Simulation summary

Within r2SCAN ΔSCF, an O atom (neighbours Zn at 1.91 Å (which has 4 O), Zn at 1.98 Å (4 O), In at 2.10 Å (4 O); 1.74 Å from the defect) at an O vacancy (charge +2; the missing O was bonded to 2 In and 2 Zn; nearest metals In at 2.2 Å, Zn at 2.2 Å, Zn at 2.2 Å, In at 2.3 Å and Zn at 3.6 Å) in amorphous InGaZnO_x (In/Ga/Zn molar ratio 5/1/6) (remark: not checked against measurements; a learned potential made the glass; includes a lasting rearrangement of the glass; without the cell's charged background, about 0.2 eV higher per unit of positive charge) is found to have an E<sub>B</sub>(O 1s) − ⟨E<sub>B</sub>(O 1s, defect-free film)⟩ of 0.08 eV. an isolated pair of neutral V and Ge atoms (lowest electronic state found) was studied in scalar-relativistic r2SCAN, where its ε<sub>HOMO</sub>(R = 0.25 Å) equals -5.89 eV, its ε<sub>HOMO</sub>(R = 0.3 Å) equals -5.41 eV, its ε<sub>HOMO</sub>(R = 0.35 Å) equals -4.88 eV, its ε<sub>HOMO</sub>(R = 0.4 Å) equals -6.32 eV, its ε<sub>HOMO</sub>(R = 0.45 Å) equals -5.12 eV and its ε<sub>HOMO</sub>(R = 0.5 Å) equals -4.24 eV. Within DFT-r2SCAN, Cu substituting for Al at the Σ9 (221)[1-10] symmetric tilt grain boundary in CsCl-type NiAl (substituting on the most compressed Al site, one solute atom per 0.74 nm²) (remark: not checked against measurements) is found to have an energy of the segregated solute minus that of the solute on a substitutional site in bulk NiAl of 0.14 eV. one Mg interstitial in FSG (SiOF) with 7% F (net charge +2, Fermi energy at midgap, cell average over ground-state sites) was studied in PBEsol on r2SCAN geometries (remark: not checked against measurements; the glass is a bond-switching model), where its incorporation energy with respect to bulk Mg equals 0.09 eV and its solution energy relative to a free magnesium atom equals -1.62 eV. polar orthorhombic (Pca21) Hf0.5Zr0.5O2 with Sc on 6.25% of the cation sites and compensating vacancies on 1.56% of the O sites (clamped to the polar phase's (111) plane at -1% biaxial strain, in its own lowest orientation, one quasi-random Hf15Zr15Sc2O63 cell) was studied in r2SCAN+rVV10, where its mean Bader net atomic charge on scandium equals 2.11 e, its mean Bader net atomic charge on hafnium equals 2.73 e, its mean Bader net atomic charge on zirconium equals 2.69 e and its mean Bader net atomic charge on oxygen equals -1.35 e. Within HSE06 on r2SCAN geometries, an extra Li atom in hydrogenated amorphous silicon carbonitride (SiCN:H) with 21% H (mean over cells' lowest sites) (remark: not checked against measurements; the glass is a bond-switching model; the guest binds to a flaw of the glass in some cells; charge or spin leaves the guest in some cells) is found to have a (1+/0) defect level above the top of the valence band of 2.15 eV. Within r2SCAN+rVV10, SiH3(NiPr2) adsorbed on β-Si3N4(0001) with 6.0 OH and 6.0 NH per nm² (coverage 0.67 per nm², intact) (remark: the surface is metastable, as it has a lower form) is found to have a minimum H-bond length, surface O-H···N (H···acceptor distance) of 1.73 Å, a largest change in silicon-nitrogen bond length on adsorption of 0.036 Å and a largest change in carbon-nitrogen bond length on adsorption of 0.023 Å. Within a collision-limit estimate on ωB97M-V//PBE0-D3(BJ), the gas-phase reaction BiI → Bi + I (remark: not checked against measurements; spin-orbit coupling is treated only roughly) is found to have a log10 of an upper bound on the high-pressure rate constant in s⁻¹ at 200 °C of -6.4, a log10 of an upper bound on the high-pressure rate constant in s⁻¹ at 300 °C of -2.7 and a log10 of an upper bound on the high-pressure rate constant in s⁻¹ at 400 °C of -0.2. Within DFT-r2SCAN, an O atom (bonded to 3 In and 1 Zn; 2.79 Å from the defect) at an O vacancy holding one H (charge +1; as H on metal; the missing O was bonded to 1 In and 3 Zn; nearest metals Zn at 1.9 Å, Zn at 2.0 Å, Zn at 2.2 Å, In at 2.4 Å and Zn at 3.0 Å) in amorphous InZnO_x (In/Zn = 1/1) (remark: not checked against measurements; a learned potential made the glass; without the cell's charged background, about 0.2 eV higher per unit of positive charge; with the core hole its sign may differ) is found to have an O 1s BE shift (initial state only) vs. mean O BE of the defect-free film of -0.46 eV and an initial-state ΔBE(O 1s) vs. the same atom without the defect of 0.16 eV. An O atom (bonded to 1 Ga and 3 Zn; 3.09 Å from the defect) at an O vacancy holding one H (charge -1; as H on metal; the missing O was bonded to 2 In and 2 Zn; nearest metals Zn at 2.0 Å, In at 2.1 Å, In at 2.3 Å, Zn at 2.4 Å and Ga at 2.7 Å) in amorphous InGaZnO_x (In/Ga/Zn molar ratio 2/1/2) was studied in HSE06 on r2SCAN geometries (remark: such values missed their lab check; a learned potential made the glass; it may ionize in a larger cell; metals trap two of the electrons, and in HSE06 such forms are almost never as stable as charge +1), where its C_Q (e²qQ/h) of ¹⁷O equals -1.70 MHz. A copper interstitial defect (Cu<sub>i</sub>) in Ti<sub>2</sub>AlC in #194 was studied in RPBE on r2SCAN geometries (remark: not checked against measurements), where its E<sub>sol</sub>(Cu) vs. bulk Cu equals 0.35 eV. A vacant aluminum site (Va<sub>Al</sub>) in α-Al<sub>2</sub>O<sub>3</sub> in #167 (charge +3, spin 2, about C1 symmetry, nucleus: O with 4 Al at 1.87 to 1.99 Å, 2.31 Å from the atom with the most spin) was studied in DD-PBE0 on HSE06 geometries (remark: a lower, rearranged state exists; the state is in doubt; the ground state is unsure), where its isotropic hyperfine parameter a for ¹⁷O equals -7.49 MHz, its axial component of the ¹⁷O hyperfine tensor, (A∥ − A<sub>iso</sub>)/2 equals -5.44 MHz, its ¹⁷O nuclear quadrupole coupling e²Qq/h equals 2.98 MHz and its N↑ − N↓ in the atom's Voronoi cell equals 0.121 electrons. hydrogen ingress at the stepped (321) face of molybdenum (H areal density 1.8 nm⁻², initial state: most stable surface site, final state: most stable subsurface site no deeper than 2.15 Å) was studied in BEEF-vdW on rescaled rev-vdW-DF2 geometries, where its energy barrier for the entire pathway, neglecting zero-point vibrational energy equals 1.48 eV. Within optB88-vdW//rev-vdW-DF2, the reaction 2 CoCp2(g) + 9 AlH3(N(CH3)3)(g) → Co2Al9(s) + 9 N(CH3)3(g) + 10 C2H4(g) + 7/2 H2(g) (remark: this method missed its lab check, putting depositions too far uphill) is found to have an electronic reaction energy ΔE<sub>r</sub> of -3.40 eV, a free energy change of the reaction at 200 °C, 1 bar of each gas of -10.15 eV, a free energy change of the reaction at 300 °C, 1 bar of each gas of -11.74 eV and a free energy change of the reaction at 400 °C, 1 bar of each gas of -13.30 eV. Within DFT-r2SCAN, cleavage through a sheet of Ga on Cu sites in the (111) plane of Cu in Fm-3m (4.52 Ga per nm² or 1 per 4 primitive cells of the plane, neutral cell, cut between atomic planes 2.06 Å apart) (remark: not checked against measurements) is found to have a change in rigid work of separation per Ga atom relative to the pure crystal of -0.52 eV, a critical cleavage stress σ<sub>c</sub> for rigid separation of 20.2 GPa and a relative change in peak traction with respect to the pure crystal of -9.4 %. Within DFT-r2SCAN, an O atom (bonded to 1 In and 3 Zn; 3.37 Å from the defect) at interstitial H (charge -1; as H on metal; nearest metals Zn at 1.7 Å, Zn at 1.7 Å, Zn at 2.9 Å, In at 2.9 Å and Zn at 3.1 Å) in amorphous InZnO_x (In/Zn = 1/3) (remark: not checked against measurements; a learned potential made the glass; usually not the lowest form at this charge; without the cell's charged background, about 0.2 eV higher per unit of positive charge; with the core hole its sign may differ) is found to have an O 1s BE shift (initial state only) vs. mean O BE of the defect-free film of 0.04 eV and an initial-state ΔBE(O 1s) vs. the same atom without the defect of 0.00 eV. a free-standing (011) film of 8 cation layers cut from polar orthorhombic (Pca21) Hf0.5Zr0.5O2 (polar axis c, Hf and Zr in alternate planes, with 1 × (O replaced by NH) on each face per 37 Å² cell, faces named by its polarization as cut) was studied in r2SCAN+rVV10 (remark: not checked against measurements; the film left that phase as it relaxed, and what it became depends on the search), where its interplanar spacing of cation planes 7 and 8, indexed from the surface the polarization points toward equals 1.173 Å. SrAu<sub>3</sub>Ge in #129 (r2SCAN-relaxed structure) was studied in r2SCAN with spin–orbit coupling, where its average Fermi velocity equals 7.36 ×10⁵ m/s. Within a collision-limit estimate on PBE0-D3(BJ), the gas-phase reaction [GaH2(OtBu)]2 → 2 GaH2(OtBu) (remark: not checked against measurements) is found to have a log10 of an upper bound on the high-pressure rate constant in s⁻¹ at 200 °C of -0.9, a log10 of an upper bound on the high-pressure rate constant in s⁻¹ at 300 °C of 2.9 and a log10 of an upper bound on the high-pressure rate constant in s⁻¹ at 400 °C of 5.5. A C atom (in C4O4W; bonded to O and W; one of 3 alike) of reacted W(CO)6 (split into C4O4W (on Ir and O) and 2 × CO (on Ir)) on Ir(111), with a quarter layer of O in fcc hollows (2×2) (coverage 0.98 per nm²) was studied in RPBE ΔSCF on r2SCAN+rVV10 geometries (remark: its lab check passed, but had no case like this; other products may be lower), where its Fermi-referenced C 1s XPS binding energy calibrated to a single measured peak equals 285.22 eV. An In atom (bonded to 6 O; to 5 O without the defect; 3.20 Å from the defect) at interstitial H (charge -1; as H on metal; nearest metals Zn at 1.7 Å, Zn at 1.8 Å, In at 2.4 Å, In at 3.2 Å and Ga at 3.2 Å) in amorphous InGaZnO_x (In/Ga/Zn molar ratio 4/2/3) was studied in DFT-r2SCAN (remark: such values missed their lab check, which had only other elements; a learned potential made the glass; usually not the lowest form at this charge; includes a lasting rearrangement of the glass), where its ¹¹⁵In C_Q equals -221 MHz and its η (EFG) equals 0.34. Within RPBE-D3//r2SCAN+rVV10, the MoOCl<sub>4</sub>/α-MoO<sub>3</sub>(010) adsorption system, bare surface (intact molecule, surface coverage 0.77 nm^-2) (remark: not checked against measurements) is found to have an energy of adsorption, negative when adsorption is favorable of -0.56 eV. L21 Rh<sub>2</sub>CuSn (r2SCAN-relaxed structure) was studied in r2SCAN with spin–orbit coupling + Boltzmann transport with a constant mean free path (remark: the same calculation in r2SCAN missed its lab check), where its apparent carrier density 1/(e·abs(⟨R<sub>H</sub>⟩)) at 295 K equals 1.46 ×10²² cm⁻³ and its Hall-effect mobility at 295 K per nm of carrier mean free path equals 3.15 cm2/V·s. Within PBEsol on HSE06 geometries, interstitial O next to interstitial O in monoclinic HfO2 in P21/c (charge +1, spin 1/2, about C1 symmetry, nucleus: O with 3 Hf at 2.07 to 2.13 Å and 1 O at 2.20 Å, 2.2 Å from the atom with the most spin) is found to have an isotropic hyperfine parameter a for ¹⁷O of -22.4 MHz, an axial component of the ¹⁷O hyperfine tensor, (A∥ − A<sub>iso</sub>)/2 of -30.3 MHz, a ¹⁷O nuclear quadrupole coupling e²Qq/h of -1.88 MHz and a N↑ − N↓ in the atom's Voronoi cell of 0.189 electrons. The reaction B2H6(g) → BH3* + BH3(g) (dissociative adsorption) at the two atoms of one dimer (bare Si and bare Si) on Si(001)-(2×1) with H on the surrounding sites and one C atom in the nearest non-bonded equivalent top-layer site (2.36 nm² supercell) was studied in r2SCAN+rVV10, where its ZPE(adsorbed state before reaction) − ZPE(separated reactants) equals 0.01 eV and its ZPE(separated products) − ZPE(separated reactants) equals -0.18 eV. Within r2SCAN+rVV10, the reaction O-H* + HfI4 → O-HfI3* + HI on amorphous SiO<sub>2</sub> surface bearing 4.1 OH groups per nm² (surface cell area 1.45 nm²) (remark: this method missed its lab check on barriers; one patch of a glass that a learned potential made; the adsorbed and transition states count from slightly different forms of the surface; the slab has a lower form) is found to have a transition-state energy relative to the adsorbed state of 0.54 eV. diffusion of the Al vacancy in bulk CsCl-type RhAl was studied in RPBE (remark: not checked against measurements), where its energy barrier for migration equals 1.95 eV. Within r2SCAN+rVV10, a C atom (bonded to 3 H and C; C-C 1.53 Å; one of 2 alike) of intact adsorbed GaEt3 on clean Si(100)-p(2×2) surface with asymmetric dimers (surface coverage 0.85 nm⁻²) (remark: at best metastable, as a reacted form is lower) is found to have an internuclear distance of the carbon-hydrogen bond of 1.10 Å and a height h above the top non-H atom of the adsorbate-free slab of 1.9 Å. interstitially incorporated Cu in amorphous La<sub>2</sub>Hf<sub>2</sub>O<sub>7</sub> (lowest-energy site per supercell, averaged over supercells) was studied in DFT-r2SCAN (remark: not checked against measurements; a learned potential made the glass), where its (2+/1+) defect level above the top of the valence band equals 1.12 eV and its (1+/1−) defect level above the top of the valence band equals 3.04 eV. the gas-phase dissociative electron attachment e⁻ + SiMe3(NMe2) → SiMe3 + NMe2⁻ was studied in PBE0-D3(BJ)//ωB97X-D3(BJ) (remark: not checked against measurements), where its thermochemical threshold at 0 K equals 3.43 eV. An O atom (of a hydroxyl; neighbours Ga at 1.86 Å (which has 4 O), Zn at 1.91 Å (4 O); H at 1.005 Å; 1.0 Å from the defect) at interstitial H (charge +1; as a hydroxyl; nearest metals Zn at 2.4 Å, Ga at 2.5 Å, Zn at 2.6 Å, Zn at 2.8 Å and Zn at 2.9 Å) in amorphous InGaZnO_x (In/Ga/Zn molar ratio 1/3/6) was studied in LAK ΔSCF on r2SCAN geometries (remark: a learned potential made the glass; without the cell's charged background, about 0.2 eV higher per unit of positive charge), where its E<sub>B</sub>(O 1s) − ⟨E<sub>B</sub>(O 1s, defect-free film)⟩ equals 1.54 eV. the H<sub>3</sub>PO<sub>4</sub>-assisted aqueous reaction of H2O with the ring cluster Si(OH)<sub>2</sub>NH(SiH<sub>2</sub>NH) (a model of silicon nitride) that breaks the Si–N bond of Si(OH)<sub>2</sub>-NH (3 added explicit waters, c(etchant) = 1 mol/L, along the associative path) was studied in ωB97M-V/SMD//B3LYP-D4 (remark: this method missed its lab check), where its electronic energy of the reactant complex relative to the isolated reactants equals -67.6 kJ/mol, its electronic energy of the Si–O bond-forming first transition state with respect to the separated reactants equals -49.1 kJ/mol, its electronic energy of the first intermediate (adduct) relative to the separated reactants equals -102.1 kJ/mol, its electronic energy of the second reaction intermediate (adduct) measured from the reactants at infinite separation equals -101.5 kJ/mol, its ΔE‡_elec (separated reactants → TS2, Si–N bond rupture, 2 × H transfer) equals -93.4 kJ/mol and its ΔE<sub>elec</sub> of the product complex vs. separated reactants equals -175.4 kJ/mol.